Computed values

* Ti5Co3 [P4/mmm], pressure: 12 GPa: r²SCAN total magnetic moment per atom 0.2 μB per atom